Calculated properties

DFT (r2SCAN) predicts that an O atom (bonded to 2 In and 2 Zn; 3.64 Å from the defect) at interstitial H (charge -1; as H on metal; nearest metals In at 1.9 Å, In at 2.0 Å, Ga at 2.7 Å, Ga at 2.8 Å and Zn at 3.0 Å) in non-crystalline InGaZnO4 formed by cooling at 3 kelvin per picosecond (remark: such values missed their lab check; a learned potential made the glass; usually not the lowest form at this charge) has a quadrupole coupling C_Q of ¹⁷O of 3.81 MHz and a field-gradient asymmetry η of 0.14.